First-principles data

Q: What does r2SCAN+rVV10 give for trigonal Hf2BCl2 in P-3m1, trigonal?
A: The min ω_opt(Γ) is 117 cm⁻¹ and the maximum zone-center phonon frequency without the nonanalytic correction is 623 cm⁻¹.